Simulation summary

According to HSE06 with spin–orbit coupling, the Ge0.90625Si0.09375/Hg0.5Zn0.5S0.75Se0.25 interface, (110) orientation, at the in-plane lattice constant of Ge (remark: this method failed a lab check: barrier for electrons) has a conduction band lineup (Hg0.5Zn0.5S0.75Se0.25 measured from Ge0.90625Si0.09375) of -0.683 eV.
According to HSE06 with spin–orbit coupling, Al0.0625Ga0.9375As/AlAs0.875P0.125 on GaAs(110) has a conduction band lineup (AlAs0.875P0.125 measured from Al0.0625Ga0.9375As) of 0.010 eV, a valence band lineup (Al0.0625Ga0.9375As measured from AlAs0.875P0.125) of 0.599 eV, a calculated bandgap of Al0.0625Ga0.9375As of 1.377 eV and a calculated bandgap of AlAs0.875P0.125 of 1.987 eV.
At the HSE06 with spin–orbit coupling level, the GaAs/Al0.625Ga0.375As0.375P0.625 interface, (001) orientation, at the in-plane lattice constant of GaAs shows a conduction band lineup (Al0.625Ga0.375As0.375P0.625 measured from GaAs) of 0.014 eV, a valence band lineup (GaAs measured from Al0.625Ga0.375As0.375P0.625) of 0.545 eV, a calculated bandgap of GaAs of 1.304 eV and a calculated bandgap of Al0.625Ga0.375As0.375P0.625 of 1.864 eV.
At the HSE06 with spin–orbit coupling level, In0.5Al0.25Ga0.25As/In0.5Al0.0625Ga0.4375As on InP(001) shows a conduction band lineup (In0.5Al0.0625Ga0.4375As measured from In0.5Al0.25Ga0.25As) of -0.175 eV, a valence band lineup (In0.5Al0.25Ga0.25As measured from In0.5Al0.0625Ga0.4375As) of -0.096 eV, a calculated bandgap of In0.5Al0.25Ga0.25As of 1.013 eV and a calculated bandgap of In0.5Al0.0625Ga0.4375As of 0.742 eV.
According to HSE06 with spin–orbit coupling, the GaP0.5625As0.4375/AlP0.25As0.75 interface, (001) orientation, at the in-plane lattice constant of GaP0.5625As0.4375 has a conduction band lineup (AlP0.25As0.75 measured from GaP0.5625As0.4375) of -0.537 eV, a valence band lineup (GaP0.5625As0.4375 measured from AlP0.25As0.75) of 0.374 eV, a calculated bandgap of GaP0.5625As0.4375 of 2.023 eV and a calculated bandgap of AlP0.25As0.75 of 1.860 eV.
At the HSE06 with spin–orbit coupling level, the Si0.65625Ge0.3125Sn0.03125/Ge0.5Si0.5 interface, (001) orientation, at the in-plane lattice constant of Ge0.5Si0.5 shows a conduction band lineup (Ge0.5Si0.5 measured from Si0.65625Ge0.3125Sn0.03125) of 0.099 eV, a valence band lineup (Si0.65625Ge0.3125Sn0.03125 measured from Ge0.5Si0.5) of -0.066 eV, a calculated bandgap of Si0.65625Ge0.3125Sn0.03125 of 0.935 eV and a calculated bandgap of Ge0.5Si0.5 of 0.968 eV.
At the HSE06 with spin–orbit coupling level, In0.625Ga0.375As0.6875P0.3125/InP on InP(001) shows a conduction band lineup (InP measured from In0.625Ga0.375As0.6875P0.3125) of 0.232 eV, a valence band lineup (In0.625Ga0.375As0.6875P0.3125 measured from InP) of 0.342 eV, a calculated bandgap of In0.625Ga0.375As0.6875P0.3125 of 0.810 eV and a calculated bandgap of InP of 1.384 eV.
At the HSE06 with spin–orbit coupling level, the Mg0.75Hg0.25Se/Mg0.5625Hg0.4375Se interface, (110) orientation, at the in-plane lattice constant of ZnTe shows a conduction band lineup (Mg0.5625Hg0.4375Se measured from Mg0.75Hg0.25Se) of -0.332 eV, a valence band lineup (Mg0.75Hg0.25Se measured from Mg0.5625Hg0.4375Se) of -0.198 eV, a calculated bandgap of Mg0.75Hg0.25Se of 2.043 eV and a calculated bandgap of Mg0.5625Hg0.4375Se of 1.512 eV.